Computed values

At the HSE06 hybrid DFT level, KCuGaF6 (space group C2, No. 5) shows a largest local magnetic moment (spin contribution) of 0.837 Bohr magnetons and a 50th-percentile optical transition energy of 18.68 eV.